First-principles data

When hcp Ti (10$\bar{1}$1)[1$\bar{2}$10] symmetric tilt grain boundary containing O (Γ = 1/0.78 atoms/nm²) is calculated with DFT (PBEsol) (remark: the same calculation in r2SCAN missed its lab check), the min E$_{seg}$ vs. interstitial solute in bulk Ti (E$_{seg}$ < 0: segregation favored) is -0.03 eV.